Calculated properties

GaCoTeO6 (P4_2nm, #102) was studied in r2SCAN+U, where its stiffness matrix element C11 equals 299 GPa, its stiffness matrix element C12 equals 197 GPa, its stiffness matrix element C13 equals 146 GPa, its stiffness matrix element C33 equals 511 GPa, its stiffness matrix element C44 equals 136 GPa and its stiffness matrix element C66 equals 221 GPa.

Sn3AuAs (C2/m, #12) was studied in r2SCAN+rVV10, where its density of states at the Fermi energy including spin-orbit interaction equals 0.36 per eV per atom.